Simulation summary

PBEsol run on Au at a Σ3(110) twist GB in bcc Mo, Γ = 1/0.84 atoms/nm² (remark: the same calculation in r2SCAN missed its lab check) finished: segregation energy from a substitutional site in bulk Mo (negative if bound) (most stable site) = -0.43 eV
r2SCAN run on rhodium at the coincidence-lattice interface between the (001) faces of Mo and TiN, Mo replaced by a solute atom 3.1 Å from the interface, coverage one solute per 0.79 nm², 8 and 9 surface cells matched, relative rotation 45°, TiN strained -0.7% and -0.7% (remark: not checked against measurements; an idealized interface, with no sites tried inside the TiN) finished: segregation energy from a substitutional site in bulk Mo (negative if bound) = -1.32 eV